Simulation summary

Q: What does r2SCAN+U shifted to the HSE06 gap give for Al2VO7B2 [R32, No. 155]?
A: The refractive index at 589 nm (across c) is 1.64 and the refractive index at 589 nm (along c) is 1.57.

Q: What does r2SCAN+rVV10 shifted to the HSE06 gap give for C7H3N3O4 [Pbcn, No. 60]?
A: The refractive index at 589 nm (along a) is 2.08, the refractive index at 589 nm (along b) is 2.23 and the refractive index at 589 nm (along c) is 1.60.

Q: What does r2SCAN shifted to the HSE06 gap give for In2PbRb2O6 [C2/m, No. 12]?
A: The refractive index at 589 nm (perpendicular to the ab plane) is 1.88, the refractive index at 589 nm (along a) is 1.99 and the refractive index at 589 nm (along b) is 1.99.

Task: estimate the r2SCAN+rVV10 shifted to the HSE06 gap result for C13H19N3O5 [P21, No. 4].
Answer: refractive index at 589 nm (along b) 1.65, refractive index at 589 nm (at 34° from a) 1.76 and refractive index at 589 nm (at 29° from c) 1.90

Q: What does r2SCAN+U shifted to the HSE06 gap give for WTaCa2O6 [P21/m, No. 11]?
A: The refractive index at 589 nm (at 43° from c) is 2.53, the refractive index at 589 nm (at 43° from a) is 2.92 and the refractive index at 589 nm (along b) is 2.74.

Task: estimate the r2SCAN shifted to the HSE06 gap result for MoBa2O3F4 [Cc, No. 9].
Answer: refractive index at 589 nm (along b) 1.79, refractive index at 589 nm (at 63° from c) 1.87 and refractive index at 589 nm (at 27° from a) 1.90

Q: What does r2SCAN shifted to the HSE06 gap give for PuRhSr2O6 [P21/c, No. 14]?
A: The refractive index at 589 nm (nearly perpendicular to the bc plane) is 3.04, the refractive index at 589 nm (at 6° from c) is 3.10 and the refractive index at 589 nm (along b) is 3.16.

Q: What does r2SCAN+rVV10 shifted to the HSE06 gap give for SnNp2Cl8 [C2/m, No. 12]?
A: The refractive index at 589 nm (at 40° from c) is 1.94, the refractive index at 589 nm (at 38° from a) is 2.09 and the refractive index at 589 nm (along b) is 2.13.